Computed values

When Li2NiO3 [C2/m] (temperature: 300) is calculated with r2SCAN+U, the lattice thermal conductivity along c at 300 K by the Boltzmann equation in r2SCAN+U is 8.16 W/(m K) and the rise in the lattice thermal conductivity in r2SCAN+U at 300 K with one isotope of each element is 2.1 %.